Calculated properties

Calculations on O6 Sr3 V2 [I4/mmm] with DFT-r2SCAN yield a volume of 13.6 A^3/atom. Calculations on Bi1 Cl6 Cs1 Cu2 [R-3] (-3% uniaxial strain along [0001], other dimensions held) with DFT-PBEsol (remark: without LO-TO splitting) yield a highest-frequency Γ mode without LO–TO splitting of 283 cm^-1. Calculations on Ba2 Hf1 O6 Zr1 [P4/mmm] with DFT-HSE06 yield a theoretical lowest direct band-gap energy E_dir of 5.098 eV. Calculations on Al6 Fe4 Ir1 Ru1 [I4/mmm] with DFT-PBEsol (remark: doubtful: the cell and its end members may not have kept one structure) yield an E_mix (ref. Fe₂IrAl₃ and Fe₂RuAl₃, both P4/mmm) of -7.152 meV per atom.